r2SCAN + spin-orbit coupling gives KMnAsCl6 (P312) a MAE per unit volume of 0.013 MJ/m³ and an E<sub>MCA</sub> of 0.020 meV per magnetic atom. hybrid DFT (HSE06) gives C<sub>30</sub>H<sub>18</sub>F<sub>4</sub> (P-1, No. 2) a calculated minimum direct energy gap of 2.22 eV and a calculated band-gap energy (incl. SOC) of 2.04 eV. DFT (r2SCAN) gives CoIr<sub>2</sub> (P-62m, No. 189) a density of states at the Fermi energy including spin-orbit interaction of 1.02 per eV per atom and a cohesive energy with SOC of 5.73 eV atom⁻¹. DFT (r2SCAN) predicts that strontium tantalum oxynitride (Pmn2<sub>1</sub>, No. 31) has a B<sub>0</sub> of 158 GPa.